{"compound": "Li₄TaBiNb₂O₁₂", "space_group": "R3, no. 146", "system": "uniaxially strained by -1.5% along [0001]", "method": "GGA-PBEsol", "elastic strain energy [meV per atom]": 1.520, "axial stress under uniaxial loading (tensile positive) [GPa]": -2.973}
{"compound": "NaSbSeTe", "system": "sheet, -2.4% uniaxial strain along a shortest lattice vector", "method": "GGA-PBEsol", "elastic strain energy [meV per atom]": 3.025, "2D uniaxial stress σ (positive in tension) [N/m]": -1.720}
{"compound": "Sc₂GaY₂N₅", "space_group": "I4/mmm, no. 139", "system": "uniaxially strained by -0.5% along [100]", "method": "GGA-PBEsol", "elastic strain energy [meV per atom]": 0.322, "axial stress under uniaxial loading (tensile positive) [GPa]": -1.538}
{"compound": "chalcopyrite zinc tin phosphide", "system": "uniaxially strained by +3% along [001]", "method": "SevenNet-0 (machine-learned potential)", "elastic strain energy [meV per atom]": 3.541, "axial stress under uniaxial loading (tensile positive) [GPa]": 1.650}
{"compound": "HfSSe", "space_group": "P2/m, no. 10", "system": "-3% (100) biaxial strain", "method": "DFT-LDA", "elastic strain energy [meV per atom]": 21.77, "mean in-plane stress σ∥ (positive = tensile) [GPa]": -4.928}
{"compound": "In3Ga3NAs5", "space_group": "Pm", "system": "+1.6% uniaxial strain along [001]", "method": "GGA-PBEsol", "elastic strain energy [meV per atom]": 2.094, "axial stress under uniaxial loading (tensile positive) [GPa]": 1.874}
{"compound": "PtPdNi₂Ge₄", "space_group": "Pm, no. 6", "system": "-3% strain along [001], no Poisson relaxation", "method": "MACE-MPA-0 (machine-learned potential)", "elastic strain energy [meV per atom]": 7.034, "axial stress under uniaxial loading (tensile positive) [GPa]": -5.058}
{"compound": "Ti2CGe MAX phase", "space_group": "P63/mmc", "system": "+2% uniaxial strain along [0001]", "method": "SevenNet-l3i5 (machine-learned potential)", "elastic strain energy [meV per atom]": 2.623, "axial stress under uniaxial loading (tensile positive) [GPa]": 3.133}
{"compound": "Ba2SrTi3O9", "space_group": "P-3m1", "system": "-3% uniaxial strain along [11-20], other dimensions held", "method": "rigid-ion Morse (force field)", "elastic strain energy [meV per atom]": 11.81, "axial stress under uniaxial loading (tensile positive) [GPa]": -10.39}
{"compound": "zinc-blende mercury selenide", "space_group": "F4̄3m, no. 216", "system": "+2.4% (111) biaxial strain", "method": "Stillinger-Weber (force field)", "elastic strain energy [meV per atom]": 8.423, "mean in-plane stress σ∥ (positive = tensile) [GPa]": 1.961}
{"compound": "ordered InP₀.₂As₀.₈", "space_group": "R3m, no. 160", "system": "shear strain of +2.25% between the [112̄0] and [11̄00] directions", "method": "GFN1-xTB (tight binding)", "elastic strain energy [meV per atom]": 0.743, "shear stress τ [GPa]": 0.388}
{"compound": "beta-NaFeO2-type magnesium silicon nitride", "system": "+1% (010) biaxial strain", "method": "MACE-MPA-0 (machine-learned potential)", "elastic strain energy [meV per atom]": 1.812, "mean in-plane stress σ∥ (positive = tensile) [GPa]": 2.680}
{"compound": "chalcopyrite zinc germanium arsenide", "system": "uniaxially strained by +0.5% along [001]", "method": "PET-OMat-S (machine-learned potential)", "elastic strain energy [meV per atom]": 0.127, "axial stress under uniaxial loading (tensile positive) [GPa]": 0.345}
{"compound": "vacancy-ordered double perovskite cesium tin(IV) chloride", "system": "-2% (001) biaxial strain", "method": "GGA-PBEsol", "elastic strain energy [meV per atom]": 1.668, "mean in-plane stress σ∥ (positive = tensile) [GPa]": -0.456}
{"compound": "Zr2CN", "space_group": "P4/mmm", "system": "+1.2% biaxial strain in the (001) plane", "method": "SevenNet-l3i5 (machine-learned potential)", "elastic strain energy [meV per atom]": 5.404, "mean in-plane stress σ∥ (positive = tensile) [GPa]": 5.474}
{"compound": "cubic CsPbCl3", "space_group": "Pm-3m", "system": "-0.8% biaxial strain in the (111) plane", "method": "GGA-PBE", "elastic strain energy [meV per atom]": 0.328, "mean in-plane stress σ∥ (positive = tensile) [GPa]": -0.182}
{"compound": "InGa₅P₆", "space_group": "P3m1, no. 156", "system": "shear strain of +3.6% between the [11̄00] and [112̄0] directions", "method": "PET-OMat-S (machine-learned potential)", "elastic strain energy [meV per atom]": 3.745, "shear stress τ [GPa]": 1.549}
{"compound": "La2Zr2O7", "space_group": "Fd-3m", "system": "-3% uniaxial strain along [110], other dimensions held", "method": "PET-MAD-S 1.6 (machine-learned potential)", "elastic strain energy [meV per atom]": 11.93, "axial stress under uniaxial loading (tensile positive) [GPa]": -9.155}
{"compound": "Ga₂AlN₃", "space_group": "P3m1, no. 156", "system": "-1.2% (101̄0) biaxial strain", "method": "GGA-PBE", "elastic strain energy [meV per atom]": 4.004, "mean in-plane stress σ∥ (positive = tensile) [GPa]": -4.621}
{"compound": "4H-zinc sulphide", "system": "-2.25% (0001) biaxial strain", "method": "Stillinger-Weber (force field)", "elastic strain energy [meV per atom]": 8.619, "mean in-plane stress σ∥ (positive = tensile) [GPa]": -3.665}
{"compound": "LaGaSc₂O₆", "space_group": "R3, no. 146", "system": "-2.4% (101̄0) biaxial strain", "method": "PET-OMAD-S+D3(BJ) (machine-learned potential)", "elastic strain energy [meV per atom]": 9.110, "mean in-plane stress σ∥ (positive = tensile) [GPa]": -4.723}
{"compound": "BiTeI", "system": "sheet, -1% biaxial strain in its plane", "method": "GGA-PBEsol", "elastic strain energy [meV per atom]": 1.450, "mean normal membrane stress (tension positive) [N/m]": -0.382}
{"compound": "Na₂SrV₄O₁₂", "space_group": "P4/nbm, no. 125", "system": "uniaxially strained by +1.5% along [110]", "method": "GGA-PBEsol", "elastic strain energy [meV per atom]": 0.545, "axial stress under uniaxial loading (tensile positive) [GPa]": 0.859}
{"compound": "AgAuTe", "space_group": "Cmcm, no. 63", "system": "uniaxially strained by -3% along [001]", "method": "GGA-PBEsol", "elastic strain energy [meV per atom]": 1.681, "axial stress under uniaxial loading (tensile positive) [GPa]": -0.738}